First-principles data

formula; symmetry; case; method; remark; result
HfO2; Pca21; Zr on Hf's site next to Zr on Hf's site, charge -1, spin 1/2, about C1 symmetry; DD-PBE0 on HSE06 geometries; the electron may be partly the host's own; "combined contribution of all hafnium atoms to the net spin magnetisation 0.10 electrons; combined contribution of all oxygen atoms to the net spin magnetisation 0.31 electrons; combined contribution of all zirconium atoms to the net spin magnetisation 0.59 electrons"
ordered Hf0.5Zr0.5O2; Pc; pair made of lanthanum substituting for hafnium and yttrium substituting for hafnium, polar orthorhombic phase, alternating Hf/Zr (001) layers, charge state -1, S = 1/2, approximately C1 symmetry; hybrid DFT (HSE06); this charge is never the stable one; "combined contribution of all hafnium atoms to the net spin magnetisation -0.01 electrons; combined contribution of all lanthanum atoms to the net spin magnetisation 0.03 electrons; combined contribution of all oxygen atoms to the net spin magnetisation 0.99 electrons; combined contribution of all yttrium atoms to the net spin magnetisation -0.01 electrons; combined contribution of all zirconium atoms to the net spin magnetisation -0.01 electrons"